First-principles data

At the the study of a defect in HSE06 (with r2SCAN's lattice and size correction) level, Hᵢ in monoclinic Cu₂HgSnTeS₃ (space group Cm, no. 8) shows a formation energy of interstitial H⁺ at the valence-band top, from H2 gas, by HSE06 of 0.81 eV.

According to the study of a defect in HSE06 (with r2SCAN's lattice and size correction), Hᵢ in tetragonal AgHg₂AlS₄ (space group I-42m, no. 121) has a formation energy of interstitial H⁺ at the valence-band top, from H2 gas, by HSE06 of -0.18 eV.